First-principles data

Compound	Symmetry	System	Functional	Remark	Result
TiFe4Au	F-43m	neutral Ti-on-Au antisite, 24-atom supercell, elemental reference states	GGA-PBEsol	doubtful	formation energy -1.20 eV
CaCuBi	Pnma	(010) surface, 11.5 Å film	PBEsol+D3(BJ)	doubtful: it includes the strain energy of another functional's geometry	surface energy 1.33 J/m²
K3TiNb2O9	P-3m1	neutral O-site vacancy (next to 1 Nb and 1 Ti), 30-atom supercell, elemental reference states	HSE06	doubtful: it includes the strain energy of another functional's geometry	formation energy -2.25 eV
CdSn3Se4	R-3m	(10-10)-oriented surface, 3.6 Å thick layer	HSE06	-	calculated band gap 0.76 eV
Ir2Si	Fm-3m	(311) surface, 11.8 Å film	HSEsol	-	calculated band gap 0.00 eV
Mg15Mn	P-6m2	Au at the Mg position (site 2 of 5), 1 out of 30	GGA-PBEsol	doubtful	net spin moment of the cell 6.944 μB
TiMo8	I4/mmm	neutral Ti-on-Mo antisite (next to 6 Mo and 2 Ti), 27-atom supercell	GAM	-	density of states within about 0.4 eV of the Fermi level 0.605 states/eV per atom
SrPtZn	Pnma	(010)-oriented surface, 6.7 Å thick layer	r²SCAN	-	calculated band gap 0.00 eV
α-trizinc divanadate	-	-	BEEF-vdW	doubtful: it includes the strain energy of another functional's geometry	formation energy -1.95 eV per atom
Mg14InBi	P-6m2	-	r²SCAN	-	lattice constant a 6.437 Å; lattice constant c 10.24 Å
BaCaSb	P4/nmm	(100)-oriented surface, 12.3 Å thick layer	LDA	doubtful: it includes the strain energy of another functional's geometry	surface energy 0.59 J/m²
double perovskite Sr2AlTaO6	Fm-3m	Gd substituting for Ta, 1 in 4	GGA-PBEsol	-	lattice constant a 7.845 Å; mean distance from the doped site to its 6 nearest neighbours 2.155 Å; change in volume per atom 2.953 %
YNi2Zn4	I4/mmm	-	PET-OMat-S (machine-learned potential)	-	bulk modulus 103 GPa
NiAl6	R-3	-	GGA-PBEsol	-	density of states within about 0.2 eV of the Fermi level 0.380 states/eV per atom
Cd7STe6	R3m	Ga at the Cd position (site 5 of 7), 1 out of 21	r²SCAN	-	lattice constant a 4.574 Å; lattice constant c 78.14 Å; change in volume per atom -0.100 %
Mg2RhAl4Ge2	C2/m	-	r²SCAN	-	lattice constant a 5.767 Å; lattice constant b 5.767 Å; lattice constant c 10.06 Å